Simulation summary

| Crystal | Case | Functional | Remark | Result |
|---|---|---|---|---|
| amorphous Al2O3 with 7.2 OH per nm² | reaction [C5H7O2]* + Mo(PhEt)2 → [C5H7O2]Mo(PhEt)* + PhEt (Mo(PhEt)2 = bis(ethylbenzene)molybdenum) at a full inhibitor layer of acetylacetone (enol) (bound by Hacac + OH* → C5H7O2* + H2O; 3.6 per nm²), less one molecule per cell,, 1.11 nm² cell, gas at 10 Pa | transition-state theory on rev-vdW-DF2//r²SCAN+rVV10 | not checked against measurements; a lower path may exist; crowded by its periodic images; from a constrained structure, not a true saddle; one patch of a glass that a learned potential made; the slab has a lower form; with estimated vibrations | log10 of the net rate per site in s⁻¹, ignoring competing reactions (150 °C) -31.3; log10 of the net rate per site in s⁻¹, ignoring competing reactions (250 °C) -25.8; log10 of the net rate per site in s⁻¹, ignoring competing reactions (350 °C) -22.0 |
| methyl-functionalized amorphous SiO2 (model of SiOCH) with 2.8 Si-CH3/nm² and 1.4 OH/nm² | reaction O-H* + Ru(tmm)(CO)3 → O-Ru(CO)3(tmm·H)* (Ru(tmm)(CO)3 = tricarbonyl(trimethylenemethane)ruthenium) at a full inhibitor layer of butyl(dimethylamino)dimethylsilane (bound by SiMe2(nBu)(NMe2) + H* → SiC6H15* + C2H7N; 0.7 per nm²), lateral cell area 1.45 nm², under 10 Pa of gas | transition-state theory on optB88-vdW//r²SCAN+rVV10 | not checked against measurements; a higher saddle may lie on the way; an unconfirmed saddle; one patch of a glass that a learned potential made; the product can fall back, so it assumes a further step that takes 1 s; the slab may have a lower form; with estimated vibrations | log10 of the net rate per site in s⁻¹, ignoring competing reactions (150 °C) -13.2; log10 of the net rate per site in s⁻¹, ignoring competing reactions (250 °C) -13.4; log10 of the net rate per site in s⁻¹, ignoring competing reactions (350 °C) -13.4 |
| clean ruthenium (0001) surface | reaction AlMe3 → C3H8Al* + H* (by C-H scission; AlMe3 = trimethylaluminium) at a full inhibitor layer of (dimethylamino)trimethylsilane (bound by SiMe3(NMe2) → SiC5H14N* + ½ H2; 1.9 per nm²), lateral cell area 1.57 nm², under 10 Pa of gas | transition-state theory on r²SCAN+rVV10 | not checked against measurements; from a constrained structure, not a true saddle; the inhibitors move aside, over an unknown barrier; the top may be a constrained point on the way into the layer; with estimated vibrations | log10 of the net rate per site in s⁻¹, ignoring competing reactions (150 °C) 0.3; log10 of the net rate per site in s⁻¹, ignoring competing reactions (250 °C) 0.3; log10 of the net rate per site in s⁻¹, ignoring competing reactions (350 °C) 0.4 |
| bare TiN(100) | reaction MoCl5 → MoCl5* (between the inhibitors) at a full inhibitor layer of benzotriazole (bound by benzotriazole → C6H4N3* + ½ H2; 5.0 per nm²), less one molecule per cell,, 1.78 nm² cell, gas at 10 Pa | transition-state theory on optB88-vdW//r²SCAN+rVV10 | not checked against measurements; from a constrained structure, not a true saddle; its electronic state is in doubt; the adsorbed precursor is ionized, so this holds only at about one per cell; the product can fall back, so it assumes a further step that takes 1 s; the top may be a constrained point on the way into the layer; with estimated vibrations | log10 of the net rate per site in s⁻¹, ignoring competing reactions (250 °C) -6.0; log10 of the net rate per site in s⁻¹, ignoring competing reactions (400 °C) -7.0; log10 of the net rate per site in s⁻¹, ignoring competing reactions (550 °C) -8.4 |
| clean tungsten (110) surface | reaction [C4H10O3P]H* + HfCp(NMe2)3 → [C4H10O3P]Hf(C5H5)(NMe2)2* + HNMe2 (HfCp(NMe2)3 = (cyclopentadienyl)tris(dimethylamido)hafnium) at a full inhibitor layer of butylphosphonic acid (bound by BuPO3H2 → PC4H10O3* + ½ H2; 5.4 per nm²), lateral cell area 1.48 nm², under 10 Pa of gas | transition-state theory on optB88-vdW//r²SCAN+rVV10 | not checked against measurements; from a constrained structure, not a true saddle; the final products' energy is unknown; with estimated vibrations | log10 of the net rate per site in s⁻¹, ignoring competing reactions (150 °C) -70.6; log10 of the net rate per site in s⁻¹, ignoring competing reactions (250 °C) -58.5; log10 of the net rate per site in s⁻¹, ignoring competing reactions (350 °C) -50.2 |
| bare Pt(111) | reaction Mo(cht)(CO)3 → Mo(cht)(CO)2* + CO* (Mo(cht)(CO)3 = tricarbonyl(cycloheptatriene)molybdenum), 1.07 nm² cell, gas at 10 Pa | transition-state theory on rev-vdW-DF2//r²SCAN+rVV10 | this method missed its lab check on sticking probabilities; a lower, reacted state exists; crowded by its periodic images; its electronic state is in doubt; the adsorbed molecule has a nearly broken bond; the product can fall back, so it assumes a further step that takes 1 s | log10 of the net rate per site in s⁻¹, ignoring competing reactions (150 °C) 0.6; log10 of the net rate per site in s⁻¹, ignoring competing reactions (250 °C) 0.8; log10 of the net rate per site in s⁻¹, ignoring competing reactions (350 °C) 1.0; log10 of the net rate per site in s⁻¹, ignoring competing reactions (450 °C) 1.1 |
| bare Mo(110) | reaction MoCl5 → MoCl4* + Cl* at a full inhibitor layer of trimethoxy(phenyl)silane (bound by SiPh(OMe)3 → SiC9H13O3* + ½ H2; 1.3 per nm²), less one molecule per cell,, 1.54 nm² cell, gas at 10 Pa | transition-state theory on r²SCAN+rVV10 | not checked against measurements; an upper limit; other bonds change too; the adsorbed precursor is ionized, so this holds only at about one per cell; with estimated vibrations | log10 of the net rate per site in s⁻¹, ignoring competing reactions (250 °C) 4.1; log10 of the net rate per site in s⁻¹, ignoring competing reactions (400 °C) 4.1; log10 of the net rate per site in s⁻¹, ignoring competing reactions (550 °C) 4.0 |
| a-Si3N4 slab terminated by NH2 (4.3 nm⁻²) and NH (4.3 nm⁻²) | reaction [C5H9O2]* + HfCp(NMe2)3 → NMe2* + [C5H9O2]Hf(C5H5)(NMe2)2 (HfCp(NMe2)3 = (cyclopentadienyl)tris(dimethylamido)hafnium) at a full inhibitor layer of pivalic acid (bound by tBuCOOH + NH2* → C5H9O2* + NH3; 3.4 per nm²), lateral cell area 1.16 nm², under 10 Pa of gas | transition-state theory on ωB97M-V//r²SCAN+rVV10 | not checked against measurements; from a constrained structure, not a true saddle; its edge-sharing tetrahedra may be unusually reactive; one patch of a glass that a learned potential made; other bonds change too; the final products' energy is unknown; the slab has a lower form; with estimated vibrations | log10 of the net rate per site in s⁻¹, ignoring competing reactions (150 °C) -71.8; log10 of the net rate per site in s⁻¹, ignoring competing reactions (250 °C) -58.9; log10 of the net rate per site in s⁻¹, ignoring competing reactions (350 °C) -50.2 |